Calculated properties

Crystal & System & Method & Remark & Total electron-impact ionization cross section at 50 eV [Å²] & Total electron-impact ionization cross section at 70 eV [Å²] & Total electron-impact ionization cross section at 100 eV [Å²] & Total electron-impact ionization cross section at 200 eV [Å²] & Total electron-impact ionization cross section at 500 eV [Å²] & Total electron-impact ionization cross section at 1000 eV [Å²] \\
\hline
gaseous InMeEt & name: ethyl(methyl)indium & binary-encounter-Bethe (BEB) theory on G0W0 levels//ωB97X-D3(BJ) & not checked against measurements & 14.1 & 14.6 & 14.1 & 11.2 & 6.63 & 4.05 \\